Formula	Space group	Method	γ_surf [J m-2]
Nb3AsTe3(12-30) surface	P63/m, no. 176	r2SCAN+rVV10	1.1